{"formula": "Pd3Sr2", "sg": "Immm", "xc": "AM05", "density of states within about 0.2 eV of the Fermi level [states/eV per atom]": 0.353}